Computed values

lithium dysprosium telluride (LiDyTe2) (P-3m1) by r2SCAN+rVV10 shifted to the HSE06 gap (remark: 4f levels left out) => theoretical absorption threshold measured from the band-gap energy 0.88 eV, direct absorption onset at α = 10 μm⁻¹ 2.52 eV, coefficient of direct absorption for 589 nm light 0.00 per μm, η_max of an ideal 0.5 μm thick solar cell (direct transitions only) 8.4 %